Simulation summary

A free-standing 0.61 nm diameter [100] nanowire of TaN (space group Fm-3m) (12 atoms per repeat, as Ta6N6, 300 K, current along the wire) was studied in PBEsol + non-self-consistent spin-orbit coupling on rescaled r²SCAN geometries (remark: not checked against measurements; partly reconstructed from the ideal cut), where its ballistic conductance equals 4.14 G₀, its ballistic conductance per cross-sectional area equals 1.12 ×10¹⁵ S/m², its ratio to the bulk's ballistic conductance per area equals 0.791 and its ratio to the bulk's conductivity (at the same constant relaxation time) equals 0.617.
the wet-etch step in which aqueous H2PO4⁻ breaks the Ta-O bond of the Ta2O5 cluster model TaO(OH)2-OTaO(OH)2 (3 additional explicit water molecules, 1 M etchant, pathway in which the metal first binds the incoming group) was studied in ωB97M-V/SMD//B3LYP-D4 (remark: this method missed its lab check; the change with temperature is unreliable; the metal has fewer neighbors than in many solids, so may react far more easily than its film; the metal may hold too few waters; ωB97M-V's barriers on metals are below measured ones; forms with a further bridge, which can be much lower, were left out), where its Gibbs energy barrier at 80 °C (largest rise from the reactants or any minimum reached first, even off the path) equals 60.8 kJ/mol, its log10 of the Eyring rate per bond in s⁻¹ (80 °C, 1 mol/L of etchant) equals 3.9 and its Gibbs energy barrier at 160 °C (largest rise from the reactants or any minimum reached first, even off the path) equals 62.0 kJ/mol.
Within DD-r²SCAN, the Sc-Si pair (Sc_Si–Si_C) in 4H-SiC (lowest-energy structure taken separately for each charge) (remark: not checked against measurements) is found to have a relaxation volume (charge +1, Fermi level at the valence band top) of 17.8 Å³, a relaxation volume (charge +1, Fermi level at the conduction band bottom) of 18.3 Å³, a slope of the formation energy with tensile biaxial strain in the (001) plane (charge +1, Fermi level at the valence band top) of -437 meV/%, a slope of the formation energy with tensile strain under uniaxial stress along [100] (charge +1, Fermi level at the valence band top, minimum over orientations) of -298 meV/% and a slope of the formation energy with tensile strain under uniaxial stress along [100] (charge +1, Fermi level at the valence band top, maximum over orientations) of -38 meV/%.
The reaction Si-H* + VOCl3 → Si-VOCl2* + HCl (ligand exchange on a hydrogen-ended surface) on Si(100)-(2×1), with one H on each dimer atom (1.18 nm² cell) was studied in HSE06-D3(BJ)//r²SCAN+rVV10 (remark: not checked against measurements), where its activation barrier (from the adsorbed state) equals 1.25 eV, its transition-state energy (relative to the separated reactants) equals 0.73 eV and its reverse barrier (from the adsorbed products) equals 0.21 eV.